DFT results

Calculations on Cs2SnI4Br2 [C2/m] with r2SCAN+rVV10 yield an EFG Vzz (Cs) of -0.47 ×10²¹ V/m², a Cs quadrupolar asymmetry parameter ηQ of 0.83, a Cs NQCC (absolute value) of 0.039 MHz, a highest zero-field quadrupole resonance frequency of the Cs nuclei of 0.008 MHz, an EFG Vzz (Sn) of 1.12 ×10²¹ V/m² and a Sn quadrupolar asymmetry parameter ηQ of 0.07.

With r2SCAN+rVV10, we obtain for La5Si2Te2 [Cmce] an EFG Vzz (Si) of 3.02 ×10²¹ V/m², a Si quadrupolar asymmetry parameter ηQ of 0.05, an EFG Vzz (Te) of 1.41 ×10²¹ V/m² and a Te quadrupolar asymmetry parameter ηQ of 0.29.

Calculations on lomonosovite (Na5Ti2Si2O9(PO4)) with DFT-r2SCAN yield an EFG Vzz (P) of 2.22 ×10²¹ V/m² and a P quadrupolar asymmetry parameter ηQ of 0.24.

Calculations on AuAsTe [P-1] with r2SCAN+rVV10 yield an EFG Vzz (As) of -15.8 ×10²¹ V/m², an As quadrupolar asymmetry parameter ηQ of 0.41, an As NQCC (absolute value) of 119 MHz, a highest zero-field quadrupole resonance frequency of the As nuclei of 61.1 MHz, an EFG Vzz (Te) of 31.1 ×10²¹ V/m² and a Te quadrupolar asymmetry parameter ηQ of 0.24.

With DFT-r2SCAN, we obtain for Hf4ZnC2 [Cmcm] an EFG Vzz (Zn) of -2.48 ×10²¹ V/m², a Zn quadrupolar asymmetry parameter ηQ of 0.69, a Zn NQCC (absolute value) of 7.33 MHz, a highest zero-field quadrupole resonance frequency of the Zn nuclei of 2.04 MHz, an EFG Vzz (C) of 0.31 ×10²¹ V/m² and a C quadrupolar asymmetry parameter ηQ of 0.21.

With r2SCAN+rVV10, we obtain for Os3H2C8O8S2 [C2/c] an EFG Vzz (H) of 0.75 ×10²¹ V/m², a H quadrupolar asymmetry parameter ηQ of 0.77, a H NQCC (absolute value) of 0.052 MHz, a highest zero-field quadrupole resonance frequency of the H nuclei of 0.049 MHz, an EFG Vzz (S) of -5.47 ×10²¹ V/m² and a S quadrupolar asymmetry parameter ηQ of 0.63.

Calculations on C7H7BO3 [C2/c] with r2SCAN+rVV10 yield an EFG Vzz (B) of 3.02 ×10²¹ V/m², a B quadrupolar asymmetry parameter ηQ of 0.38, a B NQCC (absolute value) of 2.97 MHz and a highest zero-field quadrupole resonance frequency of the B nuclei of 1.52 MHz.

With DFT-r2SCAN, we obtain for BaSrCuGe2Si [Fmmm] an EFG Vzz (Ba) of 3.71 ×10²¹ V/m², a Ba quadrupolar asymmetry parameter ηQ of 0.68, a Ba NQCC (absolute value) of 21.2 MHz, a highest zero-field quadrupole resonance frequency of the Ba nuclei of 11.4 MHz, an EFG Vzz (Sr) of -1.63 ×10²¹ V/m² and a Sr quadrupolar asymmetry parameter ηQ of 0.02.

With DFT-r2SCAN, we obtain for YCuSnSe3 [Cmcm] an EFG Vzz (Sn) of -3.92 ×10²¹ V/m² and a Sn quadrupolar asymmetry parameter ηQ of 0.24.

Calculations on La4SnCBi [Cmcm] with DFT-r2SCAN yield an EFG Vzz (Sn) of -7.81 ×10²¹ V/m², a Sn quadrupolar asymmetry parameter ηQ of 0.15, an EFG Vzz (C) of 1.41 ×10²¹ V/m², a C quadrupolar asymmetry parameter ηQ of 0.02, an EFG Vzz (Bi) of -13.9 ×10²¹ V/m² and a Bi quadrupolar asymmetry parameter ηQ of 0.77.

Calculations on Nb12RhSn3 [Pmmm] with DFT-r2SCAN yield an EFG Vzz (Rh) of -1.23 ×10²¹ V/m² and a Rh quadrupolar asymmetry parameter ηQ of 0.54.

With DFT-r2SCAN, we obtain for ZrZnGa [P6_3/mmc] an EFG Vzz (Zr) of -9.73 ×10²¹ V/m², a Zr quadrupolar asymmetry parameter ηQ of 0.00, a Zr NQCC (absolute value) of 41.4 MHz, a highest zero-field quadrupole resonance frequency of the Zr nuclei of 12.4 MHz, an EFG Vzz (Zn) of 3.44 ×10²¹ V/m² and a Zn quadrupolar asymmetry parameter ηQ of 0.00.